Calculated properties

Q: What does ωB97M-V/SMD//B3LYP-D4 give for the second TS of F⁻-induced Y–O bond scission in aqueous Y(OH)2(H2O)-OY(OH)2(H2O) (a molecular model of Y2O3) (3 further explicit waters, etchant at 1 mol/L, a path on which the metal first binds the new group; at this point: Y-O breaks and H transfer)?
A: The WBI(Y–O_leaving) is 0.16, the q_IAO(central Y) is 1.43 e and the IAO partial charge of the leaving oxygen atom is -0.76 e.